First-principles data

At the hybrid DFT (HSE06) level, the (110) surface of RbKCdO$_{2}$ (#107) (5.6 Å film) shows a specific surface energy of 0.14 J/m^2.
According to r²SCAN+rVV10, the (010) surface of Pt$_{6}$Ni$_{5}$Si (#65) (5.8 Å film) has a density of states within about 0.2 eV of the Fermi energy of 0.982 states/eV per atom, a spin polarization near the Fermi level of -58.29 % and a maximum spin magnetic moment on a single atom of 1.039 Bohr magnetons.
According to DFT (r2SCAN), the (100) surface of MnPt7Si2 (I4/mmm) (7.9 Å film) (remark: not the ground state) has a magnetization M of 0.45 Bohr magnetons per atom.
According to vdW-DF, Au$_{2}$In$_{3}$ (#194) has a density of states within about 0.2 eV of the Fermi energy of 0.367 states/eV per atom.
At the DFT (PBEsol) level, an Au atom occupying a Pb lattice site (site 4 of 4) in Pb$_{7}$S$_{5}$Se$_{2}$ (#12) (1 in 21) shows a substitutional energy of 2.09 eV.
At the vdW-DF3-opt1 level, the (100) surface of Zr2PtNi2 (P4/mbm) (10.3 Å film) shows a work function of 3.91 eV.
According to hybrid DFT (HSE06), the (100) surface of Al$_{3}$PAs$_{2}$ (#5) (5.9 Å film) has a calculated energy gap of 0.88 eV.
At the DFT (r2SCAN) level, Cs$_{3}$NaTe$_{4}$ (#71) shows a heat of formation of -0.99 eV per atom.